Calculated properties

| crystal | symmetry | system | method | cell spin magnetic moment [μB] | maximum spin magnetic moment on a single atom [μB] |
|---|---|---|---|---|---|
| orthorhombic GeS<sub>2</sub> (germanium disulfide) | Fdd2 | substitutional vanadium on the Ge site (site 1 of 2), 1 in 12 | PBEsol | 1 | 0.782 |